First-principles data

HSE06 ΔSCF on r²SCAN+rVV10 geometries run on (2×1)-reconstructed Si(100) surface with one Si–OH and one Si–H per dimer, all Si–OH on the same side of the row, Si atom (in Cl4Si2; bonded to Cl and Si, and to 2 O of the surface) of the adsorbed product of the step O-H* + O-Si(SiCl3)Cl2* → (O)2Si(SiCl3)Cl* + HCl (earlier: Si2Cl6 binds at O-H and loses Cl as HCl; SiCl3 = trichlorosilyl), surface coverage 0.85 nm⁻² (remark: not checked against measurements; the surface is metastable, as it has a lower form; the product may have lower forms) finished: core-level Si 2p3/2 binding-energy shift (relative to Si bonded to 3 Cl and Si in gaseous Si2Cl6) = -2.38 eV
HSE06 ΔSCF on r²SCAN+rVV10 geometries run on hydroxylated anatase TiO2(001), with 4.7 terminal OH per nm², Si atom (bonded to H and 3 Cl, and to O of the surface) of intact adsorbed SiHCl3, coverage 0.78 per nm² (remark: not checked against measurements; the real surface's full reconstruction is left out) finished: core-level Si 2p3/2 binding-energy shift (relative to Si bonded to H and 3 Cl in gaseous SiHCl3) = -1.35 eV
PBEsol ΔSCF on r²SCAN+rVV10 geometries run on F-terminated amorphous HfO2 (6.7 F nm⁻²), Si atom (bonded to 3 H and Si; one of 2 alike) of intact adsorbed Si2H6, surface coverage 0.84 nm⁻² (remark: not checked against measurements; one small patch, and a learned potential made the glass; the surface is metastable, as it has a lower form) finished: core-level Si 2p3/2 binding-energy shift (relative to Si bonded to 3 H and Si in gaseous Si2H6) = -0.02 eV